r2SCAN+rVV10 run on H-covered Si(111) with one adatom bound to each topmost Si, etch step (*Si)SiI3 + I2(g) → *SiI + SiI4(g) (I2 breaking the last Si-Si back bond; once the site has reacted with 2 HI), cell area 1.15 nm² finished: zero-point correction to the adsorption energy before reaction = 0.01 eV